Computed values

We ran DFT (PBEsol) on HfTaB4 in Immm and found that its mean distance from Ta to its 12 nearest neighbours is 2.456 Å. When Ga2SbP in P-4m2 is calculated with PET-OMat-S (machine-learned potential), the bulk modulus is 56 GPa. We ran DFT (PBEsol) on PtNiSi2 (010) in Pmc2_1 (17.3-Å-thick slab) and found that its surface energy is 2.33 J/m². When a 2D sheet of MnFeSSe in Pmm2 (2-layer) is calculated with r2SCAN meta-GGA (remark: doubtful: the cells may be in different spin or electronic states, so their differences needn't come from the stated change), the density of states within about 0.2 eV of the Fermi level is 0.743 states/eV per atom, the spin polarisation near the Fermi level is -19.46 % and the largest spin moment on one atom is 3.599 μB.